With r2SCAN+rVV10 on rescaled PBEsol geometries, we obtain for atomic bromine adsorbed on the (111) surface of cubic Cu (copper) (Fm-3m) (unreconstructed, with the A step (close-packed, with a square microfacet), on the vicinal (557) surface with terraces 12.4 Å wide, one Br per 7.6 Å of step, with Br at the step, bonded to 2 Cu of the step's edge) (remark: not checked against measurements) an energy relative to the most stable terrace site of -0.25 eV. Calculations on adsorbed atomic C on the (110) surface of W (Im-3m) (unreconstructed, with the step along [1-11], on the vicinal (5 4 -1) surface with terraces 11.6 Å wide, one C per 8.2 Å of step, with C at the step, bonded to 1 W of the step's edge, 1 W of the terrace and 2 W of the step's foot) with r2SCAN+rVV10 on rescaled PBEsol geometries (remark: not checked against measurements) yield an energy relative to the most stable terrace site of 0.23 eV. Calculations on adsorbed atomic C on the (100) surface of TiN (Fm-3m) (unreconstructed, with the step along [010], on the vicinal (501) surface with terraces 10.5 Å wide, one C per 8.4 Å of step, with C in the terrace's middle, bonded to 1 N of the terrace and 1 Ti of the terrace) with r2SCAN+rVV10 on rescaled PBEsol geometries (remark: not checked against measurements; a single point with large forces left, so relaxing it would change the energy; the surface rearranges with the guest at the step, so a lower structure may exist) yield an energy relative to the most stable terrace site of 0.01 eV.